Simulation summary

formula  space group  case  method  remark  result
rutile O₂Sn  -  Tc-on-Sn substitution, charge +2, spin 1/2, about D2h symmetry, nucleus: O with 3 Sn at 2.04 to 2.07 Å, 5.67 Å from the atom with the most spin, mean of 4 alike  hybrid DFT (HSE06)  -  isotropic ¹⁷O hyperfine coupling a -0.45 MHz; axial ¹⁷O hyperfine coupling b (A∥ = a + 2b) -0.20 MHz; quadrupole coupling eQVzz/h of ¹⁷O 6.67 MHz; field-gradient asymmetry η 0.13; net spin on the atom (in its Voronoi cell) 0.001 electrons; net p spin on the atom (in its PAW sphere) 0.001 electrons
gallium on the arsenic site near the Al₂O₃/GaAs(001) interface (As-terminated GaAs)  -  6.5 Å into the GaAs from interface 2, the lower As-terminated (001) face of GaAs against Al2O3, at a site bonded to 4 Ga  hybrid DFT (HSE06)  one site in one model; not converged with the cell's size; this method missed its lab check  effective correlation energy U (charge 0) 0.50 eV; effective correlation energy U (charge -1) 0.34 eV
reaction Rh(C2H4)2(acac)(g) + 1/2 CH3OH(g) → Rh(s) + Hacac(g) + 2 C2H4(g) + 1/2 HCHO(g)  -  Hacac: acetylacetone (enol), acac: acetylacetonate  rev-vdW-DF2  this method missed its lab check, putting depositions too far uphill  electronic reaction energy 0.50 eV; reaction free energy with each gas at 1 bar (200 °C) -1.20 eV; reaction free energy with each gas at 1 bar (300 °C) -1.52 eV; reaction free energy with each gas at 1 bar (400 °C) -1.83 eV
single Ti adatom on the Zr(0001) surface  -  -  r²SCAN+rVV10  this method missed its lab check on barriers; the slab's magnetism may be an artefact  hopping diffusion barrier in the easiest direction 0.045 eV
Si–C bond oxidation by H₂O₂ in aqueous solution for the Si(OSiH₃)₂(OH)-CH₃ cluster model of low-k organosilicate glass  -  3 further explicit waters, etchant at 1 mol/L, multistep oxidation  PBE0-D3(BJ)/SMD//B3LYP-D4  this method missed its lab check  Gibbs energy barrier at 25 °C (largest rise from the reactants or any minimum reached first) 162.3 kJ/mol; log10 of the Eyring rate per bond in s⁻¹ (25 °C, 1 mol/L of etchant) -15.6
amorphous In-Ga-Zn-O (In:Ga:Zn = 2:1:3)  -  H atom (of a hydroxyl; nearest O at 0.970 and 2.22 Å; its O has Zn at 2.05 Å (which has 4 O), In at 2.20 Å (6 O), In at 2.50 Å (6 O)) at interstitial H (charge +1; as a hydroxyl; nearest metals Zn at 2.4 Å, In at 2.5 Å, Zn at 2.7 Å, In at 2.7 Å and Ga at 3.0 Å)  LAK on r²SCAN geometries  such values missed their lab check, which had only other elements; a learned potential made the glass; includes a lasting rearrangement of the glass  quadrupole coupling C_Q of ²H 0.288 MHz; field-gradient asymmetry η 0.02
hydroxylated (0001) surface of α-Al₂O₃ at a bridging OH coverage of 15.3 nm⁻²  -  band of the symmetric Al-O stretch of OH bonded to two Al and Hf (mixed with the symmetric Hf-O stretch of OH bonded to Hf; one mode per cell) at the reacting site before the step O-H* + O-Hf(OH)3* → (O)2Hf(OH)2* + H2O (earlier: HfCl4 binds at O-H and loses Cl as HCl, then H2O replaces the grafted group's Cl with OH, releasing HCl (three times)), 1.4 nm² cell  DFT-PBEsol  not checked against measurements; less sure, as it couples to atoms that were held; rough, from few k-points  infrared intensity (per cell, summed over both in-plane directions) 92 km/mol
cubic Ir  Fm3̄m, #225  substitutional Sc  PBEsol on r²SCAN geometries  not checked against measurements  solution energy (against bulk Sc) -2.27 eV
hydroxylated monoclinic ZrO₂(1̄11) surface (4.5 bridging OH/nm²)  -  Si atom (bonded to 2 H and 2 Cl, and to 2 O of the surface) of intact adsorbed SiH2Cl2, coverage 0.75 per nm²  r²SCAN+rVV10  at best metastable, as a reacted form is lower; a bond of the surface opens  shortest bond length Si-H 1.52 Å; longest bond length Si-H 1.58 Å; shortest bond length Si-Cl 2.14 Å; longest bond length Si-Cl 2.37 Å; shortest bond length Si-O (to the surface) 1.79 Å; longest bond length Si-O (to the surface) 1.80 Å
the aqueous equilibrium [Si(C2O4)2(OH)2]²⁻ + C2H2O4 ⇌ [Si(C2O4)3]²⁻ + 2 H2O  -  ligand, in any protonation state: oxalate  ωB97M-V/SMD//B3LYP-D4 with 12 explicit outer waters plus a DLPNO-CCSD(T) correction found without them  not checked against measurements, and ωB97M-V/SMD's mean absolute error on binding constants is 2.5 log units  log10 of the equilibrium constant at 25 °C 3.4
normal Si–O bond near the interface of SiO₂ on Si₀.₅Ge₀.₅(001) with its lattice strained to that of Si  -  0.6 Å into the Si0.5Ge0.5 from interface 1, total charge 0, reaction: Si-O + NH3 → Si-NH2 + H-O  hybrid DFT (HSE06)  one path at one site in one model; the bonds that change differ from those named; not checked against measurements  energy of the initial state relative to the neutral site alone and NH3 in the gas 0.57 eV; energy of the transition state relative to the neutral site alone and NH3 in the gas 2.25 eV; energy of the final state relative to the neutral site alone and NH3 in the gas 2.00 eV
aqueous cleavage of the Si-O bond of SiF3-OAl(OH)3⁻ (a cluster model of a silicate of Al) by water  -  3 further explicit waters, in pure water, associative path  ωB97M-V/SMD//B3LYP-D4  this method missed its lab check; includes the metal's uptake of water; the metal may hold too few waters; forms with a further bridge, which can be much lower, were left out  Gibbs energy of the third intermediate relative to the separated reactants (adduct, 25 °C) 10.3 kJ/mol; Gibbs energy of the fourth transition state relative to the separated reactants (Si-O forms, 25 °C) 30.1 kJ/mol; Gibbs energy of the fourth intermediate relative to the separated reactants (adduct, 25 °C) 24.7 kJ/mol; Gibbs energy of the fifth intermediate relative to the separated reactants (adduct, 25 °C) 34.2 kJ/mol; Gibbs energy of the sixth transition state relative to the separated reactants (Si-O breaks, 25 °C) 48.0 kJ/mol; Gibbs energy of the product complex relative to the separated reactants (25 °C) 14.4 kJ/mol
OH⁻-mediated Si–Ge bond scission in the SiGe model cluster Si(GeH₃)(OH)F-GeH₃ in water  -  3 further explicit waters, etchant at 1 mol/L, associative path  ωB97M-V/SMD//B3LYP-D4  this method missed its lab check; ωB97M-V's barriers for Ge and SiGe are far above those from measured etch rates  gas-phase electronic part of the Gibbs energy barrier at 25 °C 45.2 kJ/mol; continuum solvation part of the Gibbs energy barrier at 25 °C 3.4 kJ/mol; zero-point part of the Gibbs energy barrier at 25 °C -11.2 kJ/mol; thermal enthalpy part of the Gibbs energy barrier at 25 °C -4.7 kJ/mol; entropic (-TΔS) part of the Gibbs energy barrier at 25 °C 10.7 kJ/mol
bilayer of BiTeBr (Br-Bi-Te from the bottom) on BiTeBr (Te-Bi-Br from the bottom) midway between AbC AbC and AbC BcA stacking  -  sites lettered from the bottom, anions in capitals  r²SCAN+rVV10  not checked against measurements  energy relative to AbC AbC stacking 17.92 meV per unit cell; interlayer spacing between the facing atomic planes 3.145 Å
an extra Y atom in amorphous Si2N2O  -  mean over cells' lowest sites  DD-PBE0 on r²SCAN geometries  not checked against measurements; a learned potential made the glass; the guest binds to a flaw of the glass in some cells; a charge between them is left out, as it didn't stay on the guest  transition level above valence band (+3/+1) 1.78 eV
hexagonal AlCTa₂  P6₃/mmc, #194  In diffusion by exchange with a vacancy, on Al's site, paired with a vacancy of Al  PBEsol on r²SCAN geometries  not checked against measurements; activation energies built on it missed their lab check  migration barrier (within the (001) plane) 0.68 eV; top of the highest hop in which the guest moves (above the lowest guest-vacancy pair) 0.59 eV
single interstitial Mo atom in a-TiSi₂O₆  -  charge +3, Fermi level at mid-gap, mean over cells' lowest sites  PBEsol on r²SCAN geometries  not checked against measurements; a learned potential made the glass  solution energy (against bulk Mo) 1.91 eV; solution energy (against a free Mo atom) -5.21 eV
orthorhombic IrSi  Pnma, #62  Bi diffusion by exchange with a vacancy, on Si's site, paired with a vacancy of Si, axes b < a < c  PBEsol on r²SCAN geometries  not checked against measurements; an upper bound; activation energies built on it missed their lab check  migration barrier (along [010]) 1.62 eV; upper bound on the migration barrier (in all three dimensions) 3.47 eV; top of the highest hop in which the guest moves (above the lowest guest-vacancy pair) 1.02 eV
W(110), with half a layer of O in threefold hollows (2×1)  -  reaction Ti(NMe2)4 → Ti(NMe2)3* + NMe2* (dissociative adsorption), 1.13 nm² cell  transition-state theory on rev-vdW-DF2//r²SCAN+rVV10  r2SCAN+rVV10 missed its lab check on barriers  log10 of the rate constant of crossing the barrier in s⁻¹ (from the adsorbed state, 100 °C) 11.7; log10 of the rate constant of crossing the barrier in s⁻¹ (from the adsorbed state, 200 °C) 12.0; log10 of the rate constant of crossing the barrier in s⁻¹ (from the adsorbed state, 300 °C) 12.2
amorphous In-Ga-Zn-O (In:Ga:Zn = 3:1:1)  -  O atom (bonded to 1 Ga and 2 Zn; 3.15 Å from the defect) at an O vacancy holding one H (charge -1; as H on metal; the missing O was bonded to 2 In and 2 Zn; nearest metals Zn at 1.8 Å, Zn at 1.9 Å, In at 2.1 Å, In at 2.6 Å and Zn at 3.7 Å)  HSE06 on r²SCAN geometries  such values missed their lab check; a learned potential made the glass; it may ionize in a larger cell; metals trap two of the electrons, and in HSE06 such forms are almost never as stable as charge +1  quadrupole coupling C_Q of ¹⁷O 5.42 MHz
amorphous In-Ga oxide (In:Ga = 1:1)  -  Ga atom (bonded to 4 O; 3.66 Å from the defect) at an O vacancy holding one H (charge +1; as H on metal; the missing O was bonded to 3 Ga; nearest metals Ga at 1.7 Å, Ga at 2.0 Å, Ga at 2.3 Å, Ga at 3.3 Å and In at 3.5 Å)  DFT (r2SCAN)  not checked against measurements; a learned potential made the glass; without the cell's charged background, about 0.2 eV higher per unit of positive charge; with the core hole its sign may differ  initial-state Ga 1s binding-energy shift (relative to its element's mean in the defect-free film) 0.31 eV; initial-state Ga 1s binding-energy shift (relative to the same atom without the defect) -0.01 eV
parallel BN bilayer along the Ab Bc → Ab Ca sliding path  -  at -4% biaxial strain, sites lettered from the bottom, anions in capitals  rev-vdW-DF2  not checked against measurements; this method probably binds layers somewhat too strongly  interlayer binding energy 21.04 meV/Å²; sliding barrier 3.52 meV per unit cell; sliding barrier per area 0.700 meV/Å²
single F atom inserted into amorphous Ta₃₆Si₁₄N₅₀  -  mean over cells, no tunneling  RPBE + harmonic transition-state theory on rescaled r²SCAN geometries and vibrations  not checked against measurements; a cell of the glass isn't fully settled; the settled glass's own saddles weren't calculated, which makes the barrier unsure; a most stable site has a host atom moved to another place, and a lower one may have been missed; for H in metallic glasses such barriers are mostly above the measured ones; a learned potential made the glass; may be off by several orders of magnitude  log10 of the diffusivity in m²/s (25 °C) -50.9; log10 of the diffusivity in m²/s (100 °C) -42.0; log10 of the diffusivity in m²/s (400 °C) -26.3
hydroxylated monoclinic HfO2(001), with 7.6 bridging OH per nm²  -  band of the bend of OH bonded to two Hf (the 2nd highest in wavenumber of 3 such; 3 modes per cell) at the reacting site before the step O-H* + MoO2Cl2 → O-MoO2Cl* + HCl, 1.1 nm² cell  rev-vdW-DF2  such values missed their lab check in r2SCAN+rVV10  harmonic wavenumber (intensity-weighted mean) 693 cm-1
interstitial H in non-crystalline In-Zn oxide of metal ratio In:Zn = 2:1  -  mean over 5 sites with 2 In around the hydroxyl's O, Fermi level at the conduction band minimum, against ½H2  hybrid DFT (HSE06)  a learned potential made the glass; not checked against measurements  formation energy (charge +1) -1.48 eV
pristine Au(111)  -  ordered monolayer of the alkyne C8H6 (R-C≡CH → RCC* + ½ H2, R = phenyl)  optB88-vdW on rev-vdW-DF2 geometries  not checked against measurements; without the herringbone reconstruction; a small difference, which magnifies errors  reaction energy per added molecule (on going from 3.43 to 3.92 per nm², negative if favourable) -0.4 eV; reaction energy per added molecule (on going from 3.92 to 4.58 per nm², negative if favourable) -0.6 eV
aqueous cleavage of the Si-Ge bond of Si(OH)-Ge at a corner of a ten-atom cage cut from silicon and capped with H, as on a (111) face, with Si elsewhere (a cluster model of SiGe) by water  -  3 further explicit waters, in pure water, direct path with no adduct  LC-ωPBE-D3(BJ)/SMD//B3LYP-D4  this method missed its lab check; the change with temperature is unreliable; ωB97M-V's barriers for Ge and SiGe are far above those from measured etch rates  log10 of the Eyring rate per bond in s⁻¹ (80 °C, in pure water) -1.9; log10 of the Eyring rate per bond in s⁻¹ (160 °C, in pure water) -0.8
P-site vacancy close to the HfO₂/InP(001) interface (In-terminated substrate)  -  2.0 Å into the InP from interface 2, the lower cation-terminated (001) face of InP against HfO2, at a site bonded to 4 In  DFT (r2SCAN)  one site in one model; one charge is only metastable; includes a wider rearrangement of the stack; the same calculation in HSE06 missed its lab check  transition level above valence band of InP (-1/-2) 1.43 eV
fluorinated wurtzite ZnO(101̄0) with 11.9 F/nm²  -  ligand transfer F* + SiHCl3 → Cl* + SiHFCl2, which hands Cl to a top Zn atom (originally bonded to 4 F and 1 O), 1.34 nm² cell  HSE06-D3(BJ)//r²SCAN+rVV10  not checked against measurements; includes a rearrangement after desorption; the by-product is still bonded; the ligand ends on another atom; the surface is metastable, as it has a lower form  desorption energy of the gaseous product -0.99 eV
amorphous SiO₂ surface with an OH density of 4.1 nm⁻²  -  etch step (*O)Si(OH)3 + H2O(g) + H2O(g) → *OH + H2O(g) + Si(OH)4(g) (H2O breaking the last Si-O back bond, with a second H2O as the proton's relay; once the site has reacted with 1 H2O), at a site where one Si atom starts bonded to O at 1.61, O at 1.62, O at 1.63, O at 1.64 Å, 1.45 nm² cell  transition-state theory on ωB97M-V//r²SCAN+rVV10  r2SCAN+rVV10 missed its lab check on barriers; a higher saddle may lie on the way; one patch of a glass that a learned potential made; one site of one small amorphous model; the products lie above the transition state; the surface is metastable, as it has a lower form  log10 of the rate constant of crossing the barrier in s⁻¹ (from the adsorbed state, 25 °C) -18.0; log10 of the rate constant of crossing the barrier in s⁻¹ (from the adsorbed state, 250 °C) -5.4; log10 of the rate constant of crossing the barrier in s⁻¹ (from the adsorbed state, 600 °C) 1.2
cubic Co  Fm3̄m, #225  O atom adsorption on the (111) surface, unreconstructed, with the B step (close-packed, with a triangular microfacet), on the vicinal (332) surface with terraces 11.3 Å wide, one O per 7.3 Å of step, with O at the step, bonded to 1 Co of the step's edge  DFT-PBEsol  -  height above the unrelaxed step edge 1.39 Å; offset from the unrelaxed step edge towards the lower terrace 0.78 Å; shortest O-Co distance 1.61 Å
interstitial H in non-crystalline In-Sn oxide of metal ratio In:Sn = 1:1  -  mean over sites  HSE06 (relaxed in HSE06)  a learned potential made the glass; not checked against measurements; the RPA puts such levels lower in energy  transition level below conduction band (+1/-1, counting only the hydride at -1) -1.46 eV